Computed values

AgIn [C2/m], (001) in-plane biaxial strain of +3% by r2SCAN (remark: doubtful) → elastic strain energy 9.702 meV per atom
PdSe [P42/m], -2% uniaxial strain along [100] by MACE-MPA-0 (machine-learned potential) → elastic strain energy 1.489 meV per atom, uniaxial stress σ (positive in tension) -1.117 GPa
Ag2CdSn [P3m1], (10-10) in-plane biaxial strain of -1.5% by PBE (remark: doubtful) → elastic strain energy 0.235 meV per atom
TiWO5 [Pmn21], +2.25% shear strain between [010] and [100] by PBE → elastic strain energy 1.161 meV per atom, stress in shear 1.220 GPa
CoFe7 [P2/m], (100) in-plane biaxial strain of +1.6% by MEAM (force field) → elastic strain energy 7.036 meV per atom, direction-averaged in-plane stress σ_ip (positive for tension) 5.864 GPa
diopside (CaMgO6Si2), (001) in-plane biaxial strain of +2% by PET-OMat-S (machine-learned potential) → elastic strain energy 5.224 meV per atom, direction-averaged in-plane stress σ_ip (positive for tension) 3.413 GPa
ordered Zr0.5Ti0.5Si2 [Amm2], [010] axis strained uniaxially by +1% by r2SCAN (remark: doubtful: it includes the strain energy of another functional's geometry) → elastic strain energy 2.049 meV per atom
As3BIn2 [P3m1], [0001] axis strained uniaxially by +1% by MACE-MPA-0 (machine-learned potential) → elastic strain energy 0.730 meV per atom, uniaxial stress σ (positive in tension) 0.942 GPa